{"compound": "interstitial H near the interface of Al2SiO5 on GaN(0001)", "system": "5.0 Å into the amorphous Al2SiO5 from interface 1, the Ga face, (0001), of GaN against Al2SiO5, bonded to 1 O at charge +1, bonded to 1 Si at charge -1", "method": "DFT (r2SCAN)", "remark": "one site in one model; one charge is only metastable; the H stays a proton, with its electrons on the stack's own atoms; the same calculation in HSE06 missed its lab check", "ε(+1/0) − E_VBM, GaN [eV]": 4.58}